Computed values

1. CsLa2CuSe4 (Cmcm), (110) surface: r2SCAN+rVV10 surface energy σ 0.61 J/m^2
2. BeBr24Cs16Hg7I8 (Cm): HSEsol formation energy from the elements -1.38 eV atom⁻¹